Within r2SCAN+rVV10 on rev-vdW-DF2 geometries, an ordered monolayer of the alkyne C6H10 (R-C≡CH → RCC* + ½ H2, R = butyl) on bare Pt(111) (4.28 molecules per nm², 2 per cell) (remark: not checked against measurements) is found to have a surface work function prior to functionalisation of 5.84 eV.
F-43m BAs with [Cd_B] = 1.1×10²¹ cm⁻³ (3.12% of B sites) (periodic neutral impurities, r2SCAN lattice of the undoped host, spin-orbit coupling neglected) was studied in TASK on r2SCAN geometries (remark: not checked against measurements), where its retained spectral weight (unfolded band, Fermi surface) equals 57 %, its relative Cd weight in the band's Fermi-surface states equals 10 % and its contribution of the replaced host atom to the band at the Fermi surface before doping equals 1.3 %.
an unsupported (001) nanosheet comprising 6 cationic layers of m-Hf0.5Zr0.5O2 (P21/c) (Hf and Zr in alternate planes, 2×1 cell, bare, doped with 1 N for O and 1 F for O per 53 Å² cell, dopants in the outermost cation layer at the face with the lower vacuum level before doping) was studied in r2SCAN+rVV10 (remark: not checked against measurements), where its shortest N–F distance equals 4.73 Å and its bond-vector change averaged over bonds far from the dopants equals 0.01 Å.
Within DFT (PBEsol), the band of the rock of CH3 bonded to N (the higher in wavenumber of 2 such; one mode per cell) at the reacting site after the step SiMe3(NMe2) → SiMe3* + NMe2* on clean InAs(110) (slab model with a cell area of 1.6 nm²) (remark: the product may have lower forms) is found to have a harmonic wavenumber of 1194 1/cm.
Within r2SCAN meta-GGA, interstitial O near the interface of amorphous Al2O3 on amorphous InGaZn4O7 (0.1 Å into the amorphous Al2O3 from interface 1, bonded to 2 O at charge +2, bonded to 2 Al + 3 Zn at charge -2) (remark: one site in one model; a metastable level in HSE06; the glass itself may hold the carrier; the defect moves or rebonds away from this site; not converged with the cell's size; its depth differs with its charge; the same calculation in HSE06 missed its lab check) is found to have a +2/-1 CTL referenced to the VBM of amorphous InGaZn4O7 of 0.14 eV.
the reaction AlH(CH3)2* → AlH(CH3)* + CH3* on Al-terminated γ-TiAl(110) precovered with 3.7 CH3CH(CH3)O per nm² (1.37 nm² cell) was studied in harmonic transition-state theory on RPBE//rev-vdW-DF2 (remark: the layer rearranges into a higher form than its reference, and a lower one may exist; the search may have missed a lower arrangement of the layer; the barrier may be far too high, as the top wasn't joined to the reactant; any barrier to entering the layer is left out; no saddle, as the path falls straight to the products; further bonds break past the saddle), where its decadic logarithm of the reactive sticking coefficient at 300 °C in the absence of blocking by the layer equals -13.4.
defect complex of an oxygen vacancy and an added sulfur atom near the a-Al2O3/a-In3GaZn2O8 heterointerface (0.4 Å deep in a-Al2O3, measured from interface 1) was studied in TASK (remark: one site in one model; a metastable level in HSE06; the glass itself may hold the carrier; the same calculation in HSE06 missed its lab check), where its +1/0 CTL referenced to the VBM of amorphous In3GaZn2O8 equals 0.30 eV.
Si-H bond cleavage in SiH2(GeH3)-H (SiGe cluster model) by aqueous NH2O⁻ (explicit solvation by 3 further H2O, 1 mol dm⁻³ etchant, by an associative mechanism) was studied in r2SCAN-D4/SMD//B3LYP-D4 (remark: this method missed its lab check), where its Gibbs energy of activation at 25 °C taken as the largest increase from the reactants or any preceding minimum equals 60.7 kJ mol⁻¹ and its log₁₀(k_TST/s⁻¹) per bond (25 °C, [etchant] = 1 M) equals 2.2.
An ordered monolayer of the alkyne C12H5F17 (R-C≡CH → RCC* + ½ H2, R = 1H,1H,2H,2H-perfluorodecyl) on (111) face of bare silver was studied in rev-vdW-DF2 (remark: not checked against measurements; a small difference, which magnifies errors), where its reaction energy per additional molecule as coverage goes from 2.32 to 2.78 nm⁻² (negative if favourable) equals -1.0 eV and its reaction energy per additional molecule as coverage goes from 2.78 to 3.47 nm⁻² (negative if favourable) equals -0.9 eV.
In_Ga-V_Ga in GaN (charge -3, atom: Ga with 4 N at 1.84 to 1.99 Å, 3.1 Å from the defect) was studied in PBEsol ΔSCF on r2SCAN geometries (remark: such values missed their lab check, which had only other elements), where its Ga 2p core-electron binding energy shift (ΔCEBE) relative to the pristine lattice equals -1.43 eV.
Ca_Al-Zn_Al in AlN (charge 0, spin 1, about C1 symmetry, nucleus: Ca with 5 N at 2.17 to 2.82 Å, part of the defect, 2.23 Å from the atom with the most spin) was studied in r2SCAN on HSE06 geometries, where its ⁴³Ca quadrupolar coupling constant CQ equals -3.03 MHz and its atomic spin population (Voronoi partitioning) equals 0.079 electrons.
a rearranged form of fluorinated α-Al2O3(1-102), with terminal F and bridging F, after adsorbing 4.9 HF per nm² (in-plane supercell area: 1.22 nm2) was studied in r2SCAN+rVV10 (remark: a rebuilt layer, which a real surface needn't reach), where its pre-modification mean Bader charge of surface F that becomes bonded to 1 added H equals -0.89 e, its mean Bader charge of surface F bonded to 1 added H, after modification equals -0.81 e, its ⟨d(F–Al)⟩ of the intact back bonds before modification for surface F bonded to 1 of the added H atoms equals 1.857 Å and its final mean length of surviving F–Al back bonds at surface F coordinated by 1 added H equals 1.800 Å.